Computed values

Task: estimate the DFT (PBEsol) result for Ni_Pd in Pd4Ag3Cu [C2/m] (1 in every 16 substituted).
Answer: substitution energy 0.64 eV

Q: What does vdW-DF-cx give for a 2D slab of MoReS3Te [Pmn2_1] (layer count 2) (remark: doubtful)?
A: The electron work function is 4.35 eV.